DFT results

Compound & System & Method & Remark & Distance between the attacked Si and the N of the molecule [Å] \\
\hline
fluorinated silicate glass (SiOF) containing 7 at.% F (Si36F8O68 cell) & reaction Si-F + NH3 → Si-NH2 + HF of one molecule with one Si-F bond, at one 1.58 Å bond picked for a low product, with the attacked Si bonded to 1 F and 3 O, and the leaving F to 1 Si, in the product & r2SCAN+rVV10 & the glass is a bond-switching model & 1.68 \\
organosilicate glass (SiCOH) with one methyl group to each Si (modelled as Si22C22O33H66) & reaction Si-CH3 + NH3 → Si-NH2 + CH4 of one molecule with one Si-CH3 bond, at one 1.84 Å bond picked as typical, with the attacked Si bonded to 3 O and 1 C, and the leaving C to 3 H and 1 Si at angles of 109°, 111° and 113° to the bond, in the product & r2SCAN+rVV10 & the glass is a bond-switching model & 1.70 \\
amorphous SiCN:H with a hydrogen content of 39 at.% (simulation cell Si36N22C28H54) & reaction Si-H + NH3 → Si-NH2 + H2 of one molecule with one Si-H bond, at one 1.49 Å bond picked for a low product, with the attacked Si bonded to 1 H, 2 N and 1 C, and the leaving H to 1 Si, in the product & r2SCAN+rVV10 & the glass is a bond-switching model & 1.72 \\
SiN:H (amorphous, H content 20 at.%, model Si44N62H26) & reaction Si-H + NH3 → Si-NH2 + H2 of one molecule with one Si-H bond, at one 1.49 Å bond picked for a low product, with the attacked Si bonded to 1 H and 3 N, and the leaving H to 1 Si, in the product & r2SCAN+rVV10 & the glass is a bond-switching model; other bonds change too & 1.81 \\